Crystal; Symmetry; System; Theory; Remark; Result
Cd4NaAs3; R-3m; (11-20) face, 11.1 Å thin film; SOGGA; doubtful: it includes the strain energy of another functional's geometry; surface energy σ 0.52 J/m²
Fe2NbZrAsP; Pmn21; -; DFT-r2SCAN; -; "ρ_calc 8.059 g/cm³; mean distance to the closest neighbouring atom 2.401 Å; lattice parameter a 3.729 Å; lattice parameter b 6.313 Å; lattice constant c 7.032 Å; mean interatomic distance between phosphorus and its 9 nearest neighbouring atoms 2.497 Å"
NbLi3O4; I-43m; niobium-site scandium (Sc_Nb), 1 out of 4; DFT-HSE06; -; "lattice parameter a 8.430 Å; average distance from the dopant site to its 3 nearest neighbors 2.054 Å; change in cell volume per atom 1.488 %"
GaNi14Cr; P4/mmm; neutral gallium on the nickel site (Ga_Ni) (site 2 of 5), 32 atoms/cell; DFT-r2SCAN; -; "DOS near E_F (about ±0.4 eV) 1.034 states/eV per atom; spin polarisation of the electronic states near the Fermi level -39.04 %; net spin magnetization integrated over the cell 19.65 Bohr magnetons; max. atomic spin moment m_s 2.632 Bohr magnetons"
Pt3Ag2; R-3m; (10-11) surface, 9.6 Å film; r2SCAN+SOC; doubtful: it includes the strain energy of another functional's geometry; surface energy σ 1.66 J/m²
Cu2Ru2NiIr; C2/m; -; DFT (LDA); doubtful: it includes the strain energy of another functional's geometry; ΔH_mix relative to IrNi3Cu2 (P-3m1) and IrRu3Cu2 (P-3m1) 33.74 meV/atom
Ga2Co3; P4/mmm; -; DFT-PBEsol; -; lowest optical-branch frequency at the BZ center (negative for an imaginary mode) 83.33 cm-1
Zn2Pt2Ti; C2/m; (100) face, 9.2 Å thin film; HSEsol; -; DOS near E_F (about ±0.2 eV) 0.492 states/eV per atom
Al3RuNb2; P63/mmc; (10-10) face, 4.5 Å thin film; DFT-HSE06; -; DOS near E_F (about ±0.2 eV) 0.290 states/eV per atom
Ca4BiTe2I; I4/mmm; Sn substituting for Bi, 1 in 4; DFT (LDA); -; "net spin magnetization integrated over the cell 0.998 Bohr magnetons; max. atomic spin moment m_s 0.582 Bohr magnetons"
AlB2; -; slab cut parallel to the (11-20) plane, ~8 Å thick, outermost Al replaced by Sc; DFT-HSE06; -; work function Φ 3.89 eV
tetragonal Nb4N3; -; niobium-site cerium (Ce_Nb) (4-fold site), x_Ce = 25%; optB88-vdW; -; DOS near E_F (about ±0.4 eV) 0.932 states/eV per atom
Au4Pd4Cr; I4/mmm; neutral chromium on the gold site (Cr_Au), 27 atoms/cell; DFT-PBEsol; not the ground state; "DOS near E_F (about ±0.4 eV) 0.840 states/eV per atom; spin polarisation of the electronic states near the Fermi level 49.40 %; net spin magnetization integrated over the cell 14.11 Bohr magnetons; max. atomic spin moment m_s 3.297 Bohr magnetons"
Ga2Ni5Pt2; C2/m; (110) face, 10.1 Å thin film; DFT-HSE06; doubtful: it includes the strain energy of another functional's geometry; surface energy σ 2.07 J/m²
RhMgSr2O6; I4/m; neutral strontium vacancy (V_Sr), 30 atoms/cell; PBEsol+DMFT; not the ground state; "largest long-lived d-shell local moment in the paramagnetic state 1.172 Bohr magnetons; largest equal-time local magnetic moment of any d shell 1.875 Bohr magnetons"
Al3InZn2O8; R-3m; neutral aluminum on the zinc site (Al_Zn), 28 atoms/cell; DFT-HSE06; -; "calculated largest E_g near the Fermi energy 4.123 eV; calculated ε(lowest unoccupied) − ε(highest occupied) 0.000 eV"